DFT results

[PBE] monoclinic Al2 B1 N4 Y1 (Pm) (remark: doubtful): hole mass (harmonic mean over directions) = 2.234 m_e
[GLLB-SC] K3Cu3As2 (R-3m), +1.5% biaxial strain in the (0001) plane: hole mass (harmonic mean over directions) = 0.954 m_e
[PBEsol] trigonal C6 Ge1 Si5 (P3m1), uniaxial strain ε = -1.5% along [11-20]: hole mass (harmonic mean over directions) = 0.585 m_e, energy relative to the unstrained cell = 3.538 meV/atom, uniaxial stress, positive in tension = -6.984 GPa
[PBEsol] monoclinic ordered Al1.5Ga0.5O3 (Cm), ε_biax = -3% in the (010) plane (remark: doubtful): hole mass (harmonic mean over directions) = 3.924 m_e
[revPBE] Ba2SrTi3O9 (Cmmm) (remark: doubtful): hole mass (harmonic mean over directions) = 1.141 m_e
[PBE] cubic SrSnO3 (Pm-3m) (remark: doubtful): hole mass (harmonic mean over directions) = 1.039 m_e
[PBEsol] monoclinic ordered Na0.5Li0.5ScHf2O6 (Pm) (remark: doubtful): hole mass (harmonic mean over directions) = 1.143 m_e
[PBE] rhombohedral ordered PbS0.75Se0.125Te0.125 (R-3m), uniaxial strain ε = -1% along [0001] (remark: doubtful): hole mass (harmonic mean over directions) = 0.145 m_e
[PBEsol] tetragonal ordered Hf0.5Zr0.5GeO4 (I-4), (001) in-plane biaxial strain of -3%, no out-of-plane cell relaxation (remark: doubtful): hole mass (harmonic mean over directions) = 1.347 m_e
[PBE] orthorhombic O2 Zr1 (Pnma) (remark: doubtful): hole mass (harmonic mean over directions) = 4.392 m_e
[LDA] orthorhombic Nb2 O5 (Pmmn): hole mass (harmonic mean over directions) = 2.144 m_e
[r2SCAN] monoclinic Ge2 O6 Sn1 (C2), ε_biax = +2.4% in the (001) plane (remark: doubtful): hole mass (harmonic mean over directions) = 4.327 m_e
[LDA] trigonal ordered SnPtS3.5Se0.5 (P3m1), (0001) in-plane biaxial strain of -2.25%, no out-of-plane cell relaxation: hole mass (harmonic mean over directions) = 1.089 m_e
[r2SCAN] tetragonal ordered Sr0.5Ca0.5TiO3 (P4/mmm), same cell size and shape as SrCaHf2O6 (remark: doubtful): hole mass (harmonic mean over directions) = 1.319 m_e
[GFN1-xTB (tight binding)] ordered W0.5Mo0.5Se2, two-dimensional structure, isotropic in-plane strain of +2% (remark: doubtful): hole mass (harmonic mean over directions) = 0.939 m_e
[LDA] Br1 N1 Zr1, two-dimensional structure, isotropic in-plane strain of +1%: hole mass (harmonic mean over directions) = 1.672 m_e, energy relative to the unstrained cell = 2.732 meV/atom, mean in-plane stress, positive in tension = 2.284 N/m
[r2SCAN] hexagonal K5 Na1 Te3 (P-62m) (remark: doubtful): hole mass (harmonic mean over directions) = 1.137 m_e
[PBE] CaPbZr2O6 (Pmm2), at 2.5 GPa (remark: doubtful): hole mass (harmonic mean over directions) = 2.381 m_e
[vdW-DF-C09] monoclinic Pt1 S4 Zr1 (P2/m), uniaxial strain ε = +1.5% along [010]: hole mass (harmonic mean over directions) = 0.493 m_e
[PBE] trigonal Al2 Bi1 La1 O6 (P-3m1), same cell size and shape as LaYAl2O6: hole mass (harmonic mean over directions) = 2.034 m_e
[GFN1-xTB (tight binding)] 27R-SiC (R3m), uniaxial strain ε = -2.4% along [1-100]: hole mass (harmonic mean over directions) = 1.043 m_e [experiment: unstrained SiC (4H, P63mc): hole mass 1 m_e (density-of-states)]
[r2SCAN] rhombohedral As1 Li2 Nb1 O6 (R3) (remark: doubtful): hole mass (harmonic mean over directions) = 3.528 m_e
[r²SCAN+rVV10] rhombohedral ordered LiBr0.5I0.5 (R3m) (remark: doubtful): hole mass (harmonic mean over directions) = 0.858 m_e
[PBE] Y2TaSbO8 (Cm): hole mass (harmonic mean over directions) = 2.278 m_e
[PW91] rutile MgF2 (P42/mnm): hole mass (harmonic mean over directions) = 3.211 m_e
[PBEsol] rhombohedral ordered Mg0.4Cd0.6Te (R3m), uniaxial strain ε = -1% along [0001]: hole mass (harmonic mean over directions) = 0.243 m_e, energy relative to the unstrained cell = 0.545 meV/atom, uniaxial stress, positive in tension = -0.462 GPa
[PBE+D3(BJ)] trigonal ordered W0.75Mo0.25S1.5Se0.5 (P3m1): hole mass (harmonic mean over directions) = 0.721 m_e
[r²SCAN+rVV10] rhombohedral Au1 C2 N2 Na1 (R-3), P = 2.5 GPa (remark: doubtful): hole mass (harmonic mean over directions) = 0.234 m_e
[PBE] monoclinic ordered Ga0.5Al0.5Sb (Cm): hole mass (harmonic mean over directions) = 0.140 m_e
[GFN1-xTB (tight binding)] orthorhombic ordered Ge0.25Si0.75 (Pmm2) (remark: doubtful: the gap is so narrow that the bands may be inverted): hole mass (harmonic mean over directions) = 0.236 m_e
[PBEsol] trigonal Al2 As6 Ga3 In1 (P31m), ε_biax = +1.6% in the (0001) plane (remark: doubtful: the gap is so narrow that the bands may be inverted): hole mass (harmonic mean over directions) = 0.077 m_e
[r2SCAN] tetragonal ordered Zr0.5Ti0.5CoP (P-4m2): hole mass (harmonic mean over directions) = 1.060 m_e